First-principles data

* Mn3Ni2Al (Cmmm): r2SCAN meta-GGA calculated density 6.53 g/cm³, decomposition energy ΔE_d (compound minus competing phases) 62 meV/atom, E_coh per atom 4.04 eV per atom, total density of states (TDOS) at E_F 0.35 per eV per atom
* cubic FeCoRuGe (F-43m, cubic): GGA-PBE calculated density 9.41 g/cm³, decomposition energy ΔE_d (compound minus competing phases) 45 meV/atom, E_coh per atom 5.23 eV per atom, total density of states (TDOS) at E_F 0.50 per eV per atom
* monoclinic NaCuMn₃Se₄ (Cm, monoclinic): r2SCAN meta-GGA calculated density 4.33 g/cm³, E_coh per atom 3.62 eV per atom
* triclinic Tl₄Ti₃F₁₃ (P1, triclinic): r²SCAN+U calculated density 5.89 g/cm³, decomposition energy ΔE_d (compound minus competing phases) 33 meV/atom